Task: estimate the r2SCAN result for GaB5As6 in Pmm2 (-3% uniaxial strain along [001]).
Answer: energy relative to the unstrained cell 9.238 meV/atom and uniaxial stress, positive in tension -6.396 GPa

Task: estimate the PBE result for Zr4FeP in P4/mcc.
Answer: volume 18.7 Å³ per atom

Q: What does PW91 give for CdSiCS in P3m1 (-0.5% uniaxial strain along [0001])?
A: The mean electron mass is 0.31 electron masses.

Task: estimate the r2SCAN+D3(BJ) result for In4Se3S in R3m (-1.6% biaxial strain in the (0001) plane) (remark: doubtful: it includes the strain energy of another functional's geometry).
Answer: energy relative to the unstrained cell 1.531 meV/atom

Q: What does PBEsol give for SnGeSi4 in Imm2 (-1.5% biaxial strain in the (001) plane)?
A: The longest distance from Sn to its first shell of neighbours is 2.539 Å and the strain normal to the (001) plane is 1.226 %.

Q: What does PBE give for GaAl2N3 in Cm (-3.6% uniaxial strain along [100])?
A: The mean electron mass is 0.27 electron masses.

Task: estimate the PBE result for GaAl3O6 in R-3 (R-3 order with 50% unlike pairs).
Answer: energy relative to the R3 order 3.397 meV/atom

Q: What does PET-OMat-S (machine-learned potential) give for MnCoPt6 in P4mm?
A: The energy of formation is -0.21 eV per atom.